Computed values

(0 1 0)-oriented Ti3Ir surface (Immm), 6.6 Å film / PBEsol / work function 4.52 eV